DFT results

C10H14 (P2_1/c, monoclinic) by r²SCAN+rVV10 -> mh* along c 1.6 m₀, effective mass of holes in the b direction 2.8 m₀, mh* normal to the bc plane 8.8 m₀
FrAg2Br3 (Cmcm, orthorhombic) by r²SCAN+rVV10 -> a-axis hole mass mh,a 1.9 m₀, effective mass of holes in the b direction 2.2 m₀, mh* along c 4.7 m₀